First-principles data

## C22H18Cu4I4N4S2 (P-1)
r²SCAN+rVV10 results
hole density of states mass: 5.8 m_e
effective density of valence states at 300 K: 3.5e+20 per cm³
distance to the next valence band: 0.18 eV

## PuRb5O4 (P-1)
r²SCAN+rVV10 results
hole density of states mass: 9.8 m_e
effective density of valence states at 300 K: 7.7e+20 per cm³
distance to the next valence band of its spin: 0.00 eV

## Hg3(SeO4)(TeO3)2 (P21)
r²SCAN+rVV10 results
hole density of states mass: 4.4 m_e
effective density of valence states at 300 K: 2.3e+20 per cm³
distance to the next valence band: 0.01 eV

## SrAs2O4 (C2)
r²SCAN+rVV10 results
hole density of states mass: 5.6 m_e
effective density of valence states at 300 K: 3.3e+20 per cm³
distance to the next valence band: 0.11 eV

## SiS2 (P2_1/c)
r²SCAN+rVV10 results
hole density of states mass: 4.3 m_e
effective density of valence states at 300 K: 2.2e+20 per cm³
distance to the next valence band: 0.00 eV

## AlGa2BiSe6 (C2/c)
r²SCAN+rVV10 results
hole density of states mass: 2.7 m_e
effective density of valence states at 300 K: 1.1e+20 per cm³
distance to the next valence band: 0.05 eV

## C5H10Ag2N4S2 (P2/c)
r²SCAN+rVV10 results
hole density of states mass: 9.0 m_e
effective density of valence states at 300 K: 6.7e+20 per cm³
distance to the next valence band: 0.00 eV

## C10H8MnN6O4S2 (P-1)
r²SCAN+rVV10 results
hole density of states mass: 10 m_e
effective density of valence states at 300 K: 8.3e+20 per cm³
distance to the next valence band of its spin: 0.27 eV

## ordered TcSe0.5S1.5 (P-1)
r²SCAN+rVV10 results
hole density of states mass: 2.4 m_e
effective density of valence states at 300 K: 9e+19 per cm³
distance to the next valence band: 0.26 eV

## NpTlBr6 (C2/m)
r²SCAN+rVV10 results
hole density of states mass: 6.6 m_e
effective density of valence states at 300 K: 4.2e+20 per cm³
distance to the next valence band of its spin: 0.19 eV

## Ca2P2S6 (C2/m)
r²SCAN+rVV10 results
hole density of states mass: 5.5 m_e
effective density of valence states at 300 K: 3.2e+20 per cm³
distance to the next valence band: 0.00 eV

## LuPSe4 (P-1)
r²SCAN+rVV10 results
hole density of states mass: 2.4 m_e
effective density of valence states at 300 K: 9.2e+19 per cm³
distance to the next valence band: 0.07 eV

## HfGeS4 (Cmc2_1)
r²SCAN+rVV10 results
hole density of states mass: 0.68 m_e
effective density of valence states at 300 K: 1.4e+19 per cm³
distance to the next valence band: 0.81 eV

## V5MnCl12 (C2/m)
r²SCAN+U+rVV10 results
hole density of states mass: 4.3 m_e
effective density of valence states at 300 K: 2.2e+20 per cm³
distance to the next valence band of its spin: 0.03 eV

## SmSBr (Pmmn)
r²SCAN+rVV10 results
hole density of states mass: 1.8 m_e
effective density of valence states at 300 K: 6e+19 per cm³
distance to the next valence band: 0.16 eV

## Na2GeO2(OH)2·5H2O (P2_1)
r²SCAN+rVV10 results
hole density of states mass: 11 m_e
effective density of valence states at 300 K: 8.7e+20 per cm³
distance to the next valence band: 0.00 eV

## SnMnCl4 (Pmn2_1)
r²SCAN+U+rVV10 results
hole density of states mass: 5.4 m_e
effective density of valence states at 300 K: 3.1e+20 per cm³
distance to the next valence band of its spin: 0.00 eV

## C4H12F2Ga2N2O8P2 (P-1)
r²SCAN+rVV10 results
hole density of states mass: 12 m_e
effective density of valence states at 300 K: 1.1e+21 per cm³
distance to the next valence band: 0.05 eV

## Th(C2O4)2·2H2O (C2/c)
r²SCAN+rVV10 results
hole density of states mass: 7.3 m_e
effective density of valence states at 300 K: 4.9e+20 per cm³
distance to the next valence band: 0.00 eV

## NaSnHPO4F (Pnma)
r²SCAN+rVV10 results
hole density of states mass: 2.5 m_e
effective density of valence states at 300 K: 9.9e+19 per cm³
distance to the next valence band: 0.00 eV

## HfTiS4 (P2/m)
r²SCAN+rVV10 results
hole density of states mass: 2.7 m_e
effective density of valence states at 300 K: 1.1e+20 per cm³
distance to the next valence band: 0.00 eV

## ordered AuI0.25Cl0.75 (Cmm2)
r²SCAN+rVV10 results
hole density of states mass: 1.0 m_e
effective density of valence states at 300 K: 2.7e+19 per cm³
distance to the next valence band: 0.27 eV

## ZnSb2F8 (C2/m)
r²SCAN+rVV10 results
hole density of states mass: 6.3 m_e
effective density of valence states at 300 K: 4e+20 per cm³
distance to the next valence band: 0.23 eV

## Sc2S2BrCl (Pmm2)
r²SCAN+rVV10 results
hole density of states mass: 1.3 m_e
effective density of valence states at 300 K: 3.7e+19 per cm³
distance to the next valence band: 0.07 eV

## ZnSeO3·H2O (P21/c)
r²SCAN+rVV10 results
hole density of states mass: 6.2 m_e
effective density of valence states at 300 K: 3.9e+20 per cm³
distance to the next valence band: 0.00 eV

## Ca2(O2)Cl2 (C2/m)
r²SCAN+rVV10 results
hole density of states mass: 4.4 m_e
effective density of valence states at 300 K: 2.3e+20 per cm³
distance to the next valence band: 0.25 eV

## YBr2F (Immm)
r²SCAN+rVV10 results
hole density of states mass: 4.1 m_e
effective density of valence states at 300 K: 2.1e+20 per cm³
distance to the next valence band: 0.01 eV

## C2H6NaO3PSe (P2_1/c)
r²SCAN+rVV10 results
hole density of states mass: 5.9 m_e
effective density of valence states at 300 K: 3.6e+20 per cm³
distance to the next valence band: 0.00 eV

## PaO2Br (Cmcm)
r²SCAN+rVV10 results
hole density of states mass: 2.4 m_e
effective density of valence states at 300 K: 9.5e+19 per cm³
distance to the next valence band: 0.01 eV

## AgNaCl4 (P2_1/c)
r²SCAN+rVV10 results
hole density of states mass: 4.0 m_e
effective density of valence states at 300 K: 2e+20 per cm³
distance to the next valence band: 0.00 eV

## B2TeO5 (C2/c)
r²SCAN+rVV10 results
hole density of states mass: 9.4 m_e
effective density of valence states at 300 K: 7.3e+20 per cm³
distance to the next valence band: 0.00 eV

## TcPbO4F (C2/m)
r²SCAN+rVV10 results
hole density of states mass: 2.1 m_e
effective density of valence states at 300 K: 7.7e+19 per cm³
distance to the next valence band: 0.73 eV